Computed values

Compound & Symmetry & System & Functional & Incompressibility [GPa] \\
\hline
Co$_{2}$CuSi$_{2}$ & R3m & - & PET-OMat-S (machine-learned potential) & 174 \\
CoNi$_{2}$Si$_{3}$ & P4/mmm & - & GGA-PBEsol & 205 \\
Ca$_{2}$Te$_{3}$Y & P$\bar{3}$m1 & - & DFT-LDA & 53 \\
CuIrSc$_{2}$ & Fm$\bar{3}$m & - & vdW-DF3-opt1 & 138 \\
Cu$_{3}$FrS$_{2}$ & P$\bar{3}$m1 & - & GGA-PBEsol & 19 \\
P$_{2}$Pd & Pa$\bar{3}$ & - & optB88-vdW & 134 \\
Al$_{2}$MgO$_{6}$Pb & R3 & - & optPBE-vdW & 164 \\
CaHPZn & R$\bar{3}$m & - & MACE-MPA-0+D3(BJ) (machine-learned potential) & 66 \\
AgAl$_{8}$Ni$_{6}$Rh & Cmmm & - & PET-OMat-S (machine-learned potential) & 153 \\
FeNi$_{3}$ & I4/mmm & on the lattice of Ni3Al & CHGNet 0.3.0 (machine-learned potential) & 132 \\
Al$_{2}$Co$_{2}$CuHfIr$_{2}$ & P$\bar{4}$m2 & - & MACE-MPA-0 (machine-learned potential) & 201 \\
Ag$_{2}$Cu$_{4}$Ir & Imm2 & - & PET-OMAD-S (machine-learned potential) & 159 \\
Ge$_{2}$IrNiSi$_{2}$Zr$_{4}$ & Cm & - & PET-OMat-S (machine-learned potential) & 151 \\
Cs$_{2}$I$_{6}$Th & Fm$\bar{3}$m & - & GGA-PBEsol & 10 \\
ordered HgS$_{0.4}$Te$_{0.6}$ & I$\bar{4}$m2 & - & Stillinger-Weber (force field) & 50 \\
SnSi5C6 & P-4m2 & - & PET-MAD-S 1.6 (machine-learned potential) & 195 \\